DFT results

We ran r2SCAN on r2SCAN+rVV10 geometries on a surface O atom (bonded to 3 Hf, and to Ti of the adsorbate; 1.3 Å below the adsorbate-free surface's top heavy atom) beside intact adsorbed Ti(OMe)4 on hydroxylated (-111) face of monoclinic-phase HfO2 bearing 2.3 terminal and 2.3 bridging OH groups per square nanometer (coverage = 0.76/nm2) (remark: a bond of the surface opens) and found that its O Bader charge (ground state) is -1.30 e and its Bader charge on core-ionised O, counting the hole's positive charge is -0.81 e.